When LuBrI2 (P2_1/m) is calculated with r2SCAN+D3(BJ), the static dielectric constant is 6.8.

We ran r2SCAN on Sr2Cu2MgO2Se2 (I4/mmm) and found that its static dielectric constant is 15.0.

When K2TeO3 (Cc) is calculated with PBEsol, the static dielectric constant is 7.2.

We ran PBEsol on ordered AlP0.2As0.2Sb0.6 (Imm2) (remark: doubtful) and found that its static dielectric constant is 12.8.

When LiLu2NbO6 (R3) (using the LiSc2NbO6 cell parameters) is calculated with PBEsol, the static dielectric constant is 15.9.

We ran PBEsol on SnC (P42/mnm) (-0.5% uniaxial strain along [001]) (remark: doubtful) and found that its static dielectric constant is 13.1.

When defect chalcopyrite CdAl2Se4 (I-4) is calculated with PBEsol, the static dielectric constant is 9.3.

We ran r2SCAN on ordered LiTa1.5Nb1.5O8 (C2) and found that its static dielectric constant is 28.5.

We ran r2SCAN on KGaPH (P3m1) and found that its static dielectric constant is 9.0.

We ran PBEsol on ordered Mg0.5Hg0.5S (Pmc2_1) (remark: doubtful) and found that its static dielectric constant is 11.3.

When CdBe4S2Se3 (Imm2) (+3% uniaxial strain along [010]) is calculated with PBEsol, the static dielectric constant is 9.0.

We ran r2SCAN on Cs2PdH6 (Fm-3m) and found that its static dielectric constant is 5.5.

When Ba2AuO2Cl (R-3m) (-1% (11-20) biaxial strain) is calculated with PBEsol, the static dielectric constant is 9.1.

We ran r2SCAN on Sr3SSe2 (P-3m1) and found that its static dielectric constant is 10.5.

When Y2BiSbS6 (Pm) is calculated with PBEsol (remark: doubtful), the static dielectric constant is 28.7.

When SrCd2F6 (P-31m) is calculated with r2SCAN+D3(BJ), the static dielectric constant is 8.7.

When PbTiO3 (R3m) is calculated with PBEsol, the static dielectric constant is 214.5. When PbTiO3 (perovskite, P4mm) is measured, the static permittivity is 200 (approximate value).

We ran PBEsol on K2PtSe2 (Cmc2_1) and found that its static dielectric constant is 9.8.

When K5AuSb2 (R-3m) is calculated with PBEsol (remark: doubtful), the static dielectric constant is 14.6.

When Na2TlNbO4 (I-42m) (-3% (001) biaxial strain) is calculated with GAM, the static dielectric constant is 14.6.

When Mg2SiO4 (I-42d) (under 1.5 GPa pressure) is calculated with r2SCAN+D3(BJ)-ATM, the static dielectric constant is 8.6. In experiments on Mg2SiO4 (forsterite, Pnma) at ambient pressure, the static permittivity is 6.5 (ceramic, at 1 MHz).

When LiTlS (P3m1) (+2.25% shear strain between [0001] and [1-100]) is calculated with r2SCAN+D4, the static dielectric constant is 13.6.

When ZnIn2SiO6 (R3) is calculated with r2SCAN, the static dielectric constant is 14.9.

We ran r2SCAN on ScAsO3 (R3m) and found that its static dielectric constant is 9.3.

We ran PBEsol on BaB2GeO6 (R-3) (uniaxial strain ∥ [0001]: +0.75%) and found that its static dielectric constant is 10.6.

We ran r2SCAN on ordered Mg0.5Cd0.5Se0.25S0.75 (P1) and found that its static dielectric constant is 9.1.

When BeMg3S4 (P-43m) is calculated with r2SCAN, the static dielectric constant is 6.9.

When NaAlAsH (P63mc) (at 6 GPa) is calculated with PBEsol+D3(BJ)-ATM, the static dielectric constant is 9.7.

We ran r2SCAN on InMoO4F (C2/m) (+3% uniaxial strain along [001]) and found that its static dielectric constant is 5.9.

When Mg2C (Fm-3m) (+1.5% biaxial strain in the (110) plane) is calculated with r2SCAN, the static dielectric constant is 16.0.

We ran r2SCAN on AlNbO4 (P2/c) (-1% (100) biaxial strain) and found that its static dielectric constant is 21.0. Experimentally, unstrained AlNbO4 (C2/m) has a static permittivity of 12 (ceramic, microwave frequency).

When MgZn5S2Se4 (Cm) is calculated with PBEsol, the static dielectric constant is 9.3.